DFT results

formula; symmetry; functional; result
CaRhIrSn2; P4/nmm; MACE-MPA-0 (machine-learned potential); "c44 15.61 GPa; polycrystalline Poisson's ratio ν (Hill average) 0.412; isotropic aggregate VP 3.548 km/s; transverse elastic wave velocity in the polycrystal 1.375 km/s; θD from the mean sound velocity 165.6 K"
Sc4PdGa3; P4/mmm; PET-OMat-S (machine-learned potential); "c44 59.55 GPa; polycrystalline Poisson's ratio ν (Hill average) 0.322; isotropic aggregate VP 4.835 km/s; transverse elastic wave velocity in the polycrystal 2.477 km/s; θD from the mean sound velocity 310.7 K"
V3C2; P4/mbm; PET-MAD-S 1.6 (machine-learned potential); "c44 153.7 GPa; highest phonon frequency at q = 0 for the cell used in the calculation 633.4 cm-1; polycrystalline Poisson's ratio ν (Hill average) 0.201; isotropic aggregate VP 8.744 km/s; transverse elastic wave velocity in the polycrystal 5.351 km/s; θD from the mean sound velocity 841.1 K"
SrVZnF6; P312; PET-OMat-S (machine-learned potential); "c44 36.10 GPa; polycrystalline Poisson's ratio ν (Hill average) 0.329; isotropic aggregate VP 5.060 km/s; transverse elastic wave velocity in the polycrystal 2.556 km/s; θD from the mean sound velocity 344.2 K"